DFT results

Cd4Hg2Se5S (No. 156) was studied in DFT-PBEsol, where its computed band gap equals 0.00 eV.
Within PBE+D3(BJ), Br substituting for Se in PtSeTe (P3m1) (1 in 9) is found to have a density of states within about 0.4 eV of the Fermi level of 0.356 states/eV per atom.
Within DFT-r2SCAN, S at the N position (S_{N}) (site 4 of 4) in YSc5N6 (No. 10) (1 in 12) is found to have a lattice constant a of 5.691 Å, a lattice constant b of 3.283 Å, a lattice constant c of 8.017 Å, a mean distance from the doped site to its 6 nearest neighbours of 2.450 Å and a change in volume per atom of 3.948 %.
Measurements on ZnO (wurtzite, P63mc) find an electron affinity of 4.35 eV. Within DFT-HSE06, the (110) surface of rock-salt ZnO (Fm-3m) (10.7 Å film) is found to have an electron affinity of 4.77 eV.